First-principles data

Formula, Space group, Theory, Shear modulus (VRH average) [GPa], Young's modulus (Voigt–Reuss–Hill average) [GPa], Polycrystalline Poisson's ratio ν (Hill average), Longitudinal sound speed in the polycrystalline material [km s⁻¹], "Speed of sound (shear waves, polycrystal) [km s⁻¹]", θD from elastic constants [K]
orthorhombic GaSbO4, Pnc2, PET-OMat-S (machine-learned potential), 91.63, 234.7, 0.281, 6.854, 3.785, 563.7